DFT results

- baddeleyite-type HfO₂, Li-La pair (Liᵢ–La_{Hf}), most stable configuration of each charge state: hybrid DFT (HSE06) (remark: the supercell may bias an open shell's anisotropy; not checked against measurements) hydrostatic strain-induced shift in formation energy for charge state q = +1 at ΔV/V = -1.5%, with EF at the valence band maximum 361 meV, hydrostatic strain-induced shift in formation energy for charge state q = +1 at ΔV/V = +1.5%, with EF at the valence band maximum -406 meV, ΔE_form (-2% biaxial strain, (001) plane, q = +1, EF at VBM) 437 meV, ΔE_form (+2% biaxial strain, (001) plane, q = +1, EF at VBM) -514 meV, formation energy relative to the unstrained crystal at -1% strain under [100] uniaxial stress, charge +1, Fermi energy at the valence band edge 55 meV, formation energy relative to the unstrained crystal at +1% strain under [100] uniaxial stress, charge +1, Fermi energy at the valence band edge -70 meV
- HfO₂/SiO₂ gate stack on Si₀.₅Ge₀.₅(001) biaxially strained to Si, Si atom (bonded to 4 Si at 2.35 to 2.37 Å; 2.8 Å from the defect's centre; 7.4 Å into the Si0.5Ge0.5 from the Si0.5Ge0.5/SiO2 interface at the channel's upper face) at interstitial H (charge -1; 7.2 Å into the Si0.5Ge0.5 from the Si0.5Ge0.5/SiO2 interface at the channel's upper face) in a stack: r2SCAN ΔSCF on HSE06 geometries (remark: atoms' shifts narrowly missed their lab check; one small model of the interface; the alloy is an ordered stand-in; the frozen core made Si's shifts 12% too large in test molecules) ΔBE (Si 2p, same atom, with defect minus without) -0.27 eV
- amorphous Ga-Zn oxide (Ga:Zn = 1:1), O atom (neighbours Ga at 1.87 Å (which has 5 O), Zn at 1.93 Å (4 O), Zn at 2.00 Å (3 O); 3.2 Å from the defect) at an O vacancy (charge 0; the missing O was bonded to 1 Ga and 3 Zn; nearest metals Zn at 1.6 Å, Zn at 1.6 Å, Zn at 1.9 Å, Ga at 2.2 Å and Ga at 3.2 Å): LAK on r2SCAN geometries (remark: such values missed their lab check; a learned potential made the glass) ¹⁷O quadrupolar coupling constant C_Q 4.48 MHz, electric field gradient asymmetry parameter 0.56
- H-terminated Si(100)-(2×1) (one H per dimer atom), etch step (*Si)2(*SiH)Si• + Cl2(g) → (*Si)2(*SiH)SiCl + Cl(g) (the dangling bond taking Cl from Cl2), simulation cell of 1.18 nm²: rev-vdW-DF2//r2SCAN+rVV10 (remark: r2SCAN+rVV10 missed its lab check on barriers; semilocal DFT tends to lower or remove radicals' barriers; without the halogen atom's spin-orbit coupling) TS energy relative to isolated reactants -0.32 eV
- In₂O₃(111) (bixbyite, hydroxylated, bridging OH: 3.4 nm⁻²), F atom (in F5Mo; bonded to Mo; accepting an H bond from O; one of 4 alike) of reacted MoF6 (split into F5MoO (with O from the slab, on In) and F (on In)), coverage 0.56 × 10¹⁴ cm⁻²: r2SCAN ΔSCF on r2SCAN+rVV10 geometries (remark: not checked against measurements; other products may be lower) initial-state contribution to the F 1s core-level shift relative to F bonded to Mo in gas-phase MoF₆ -2.00 eV
- decomposition of adsorbed SiH₂Cl₂ to adsorbed SiHCl₂ and adsorbed H on silicon-terminated NbSi₂(101̄2) with 13.7 preadsorbed silicon atoms per square nanometer, in-plane cell area 1.53 nm²: optB88-vdW//rev-vdW-DF2 (remark: the same calculation in rev-vdW-DF2 missed its lab check on clean surfaces' barriers; the surface itself rearranges; the layer has a lower arrangement that the search missed) Ea,rev (from separately adsorbed products) 1.67 eV
- sapphire (Al₂O₃), vacancy-N pair (Va_{O}–N_{O}), net magnetization 0 μB (q = +3), 1 μB (q = +2), metastable geometry for q = +2: HISS (remark: it has rearranged away from the named sites; a lower electronic state was found; such values missed their lab check) E_rel (q = +3, from the q = +2 geometry) 3.26 eV, E_rel (q = +2, from the q = +3 geometry) 4.97 eV
- subsurface interstitial S under the Co/Si-terminated CoSi2(110) surface, 1.2 S atoms/nm², most stable site 2.15 to 4.3 Å deep: rev-vdW-DF2 (remark: a host atom moved far off its site) vertical position of S above the clean surface's outermost atoms -3.89 Å, closest sulfur–silicon contact distance 2.09 Å, closest sulfur–cobalt contact distance 2.12 Å, Bader net atomic charge Q(S) -1.18 e